1. Cr1 Fe1 S3 Tl1 in P2_1/m: DFT-r2SCAN site moments (Fe) 3.19 μB, site moments (Cr) -2.68 μB
2. Ni15 Pd1 Sb4 in P4/mmm: DFT-r2SCAN site moments (Pd) 0.16 μB
3. C2 Pd1 Y4 in Cmcm: DFT-r2SCAN site moments (C) 0.03 μB
4. Cl5 Pu1 Rb2 in Pnma: r2SCAN+U site moments (Pu) 4.73 μB